With MS1, we obtain for a substitutional P impurity at the Te site (PTe) in tetragonal HgCd2S2Te in No. 119 (1 out of 5) (remark: doubtful) a net magnetic moment of the simulation cell (spin only) of 0.499 μB and a largest atomic spin magnetic moment of 0.087 μB.
Calculations on a neutral interstitial H atom (H_i) in cubic Cu4AgGd in No. 216 (24-site supercell) with r²SCAN (remark: doubtful: the result may have an error that comes from the set-up or the analysis) yield a largest atomic spin magnetic moment of 7.113 μB.
With GGA-PBEsol, we obtain for monoclinic Sn4SeSTe2 in No. 6 (remark: doubtful) a static εr of 61.0.
Calculations on the (001) surface of Au3Ag6In2 in C2/m (10.1 Å film) with HSE (remark: doubtful) yield an electronic DOS in a window of about ±0.2 eV centered on the Fermi energy of 0.257 states/eV per atom.
Calculations on the monoclinic Cu7Pt5 (010) surface in No. 12 (4.0 Å thick film) with HSE yield a theoretical bandgap energy of 0.00 eV.
Calculations on a substitutional Zn impurity at the Hg site (ZnHg) (site 1 of 2) in rhombohedral Hg6BeTe7 in No. 146 (1 out of 12) with SOGGA11 (remark: doubtful: it includes the strain energy of another functional's geometry) yield a substitutional energy of -0.30 eV.
Calculations on a neutral Zn monovacancy (VZn) in tetragonal Zn2PBr in No. 122 (32-atom simulation cell, with respect to the elemental phases) with r2SCAN+rVV10 yield an E_f of 1.57 eV.
Calculations on CoNiAs in Pnma with GGA-PBEsol yield a V/N of 11.8 A^3/atom.
Calculations on the hexagonal InAuHf (11-20) surface in No. 187 (4.7 Å thick film) with r2SCAN+rVV10 yield a vacuum work function of 4.56 eV.
With r2SCAN+SOC, we obtain for a substitutional Sb impurity at the Se site (SbSe) (next to 1 Hg and 3 Mg) in orthorhombic HgMgSe2 in No. 31 (1 out of 16) (remark: doubtful: it includes the strain energy of another functional's geometry) a substitutional energy of 2.96 eV.
Calculations on the monoclinic NiBa2B2O6 (100) surface in No. 12 (12.3 Å thick film) with rMS-RPBEl yield an ionization potential (IP) of 3.37 eV.
Calculations on the tetragonal ZnCu2I4 (101) surface in No. 121 (10.6 Å thick film) with r²SCAN yield an ionization potential (IP) of 5.43 eV.
With vdW-DF3-opt2, we obtain for orthorhombic YGeBi in No. 63 (remark: doubtful: it includes the strain energy of another functional's geometry) a formation energy of -0.63 eV per atom.
With HSE12, we obtain for Hf2Fe2IrRhAlIn in I212121 an energy of mixing ΔE_mix (reference states: Hf2Fe2IrRhAl2 and Hf2Fe2IrRhIn2, both in space group P-4m2) of 4.446 meV/atom.
Calculations on neutral Hg on the Se site (HgSe) (site 2 of 2) in trigonal Hg3SeTe2 in No. 156 (36-site supercell) with r2SCAN+D3(BJ)-ATM yield a largest atomic spin magnetic moment of 0.000 μB.
Calculations on a (100) film of Hf5In2 (about 13 Å thick ({211} on the underlying cubic axes), with Sc for the outermost Hf) with GGA-PBEsol yield a vacuum work function of 3.35 eV.
With HSE12, we obtain for a neutral O interstitial in Cu2In in Cmcm (36-atom cell) an electronic DOS in a window of about ±0.4 eV centered on the Fermi energy of 0.209 states/eV per atom.
With r²SCAN, we obtain for the tetragonal Ag4PdCa5 (101) surface in No. 123 (14.1 Å thick film) a vacuum work function of 3.20 eV.
With OFR2, we obtain for hexagonal Rh3V in No. 194 (remark: doubtful: it includes the strain energy of another functional's geometry) a formation energy of -0.41 eV per atom.
With GGA-PBEsol, we obtain for tetragonal Zn2CuTa in No. 123 a θD^el of 342.6 K.
Calculations on Ti4Co3 in P63/m with vdW-DF-cx yield a theoretical bandgap energy of 0.00 eV.
With MEAM (force field), we obtain for the orthorhombic NiCo2Fe4Mn3 (110) surface in No. 47 (8.0 Å thick film) a specific surface energy of 1.78 J/m^2.
Calculations on orthorhombic Zn6RuFe in No. 63 with GGA-PBEsol (remark: not the ground state) yield a density of 8.761 g/cc, a ⟨dNN⟩ of 2.595 angstrom, a lattice parameter along the a axis of 5.215 angstrom, a b of 15.34 angstrom, a length of lattice vector c of 5.207 angstrom and an average nearest-neighbor distance around Ru (CN = 12) of 2.644 angstrom.
With r²SCAN, we obtain for the trigonal InAuNi2Sb (11-20) surface in No. 156 (6.3 Å thick film) a vacuum work function of 4.59 eV.